HfPtGe (Pnma), (210) surface by PBEsol => work function φ 4.46 eV
hexagonal BiIn2 (P6_3/mmc), (21-30) surface by PBEsol => work function φ 4.00 eV
rhombohedral V2Ta2C3 (R-3m), (0001) surface by r2SCAN => work function φ 4.41 eV
orthorhombic Sc2SiP (Cmcm), (101) surface by r2SCAN+rVV10 => work function φ 4.08 eV
Sn5Te7 (C2/m), (20-3) surface by PBEsol => work function φ 4.84 eV
orthorhombic Fe3CaO5 (Cmcm), (130) surface by r2SCAN => work function φ 3.24 eV
monoclinic Rh3Ni2 (C2/m), (20-1) surface by r2SCAN => work function φ 4.63 eV
orthorhombic AlFe2Th (Pmma), (001) surface by r2SCAN => work function φ 3.52 eV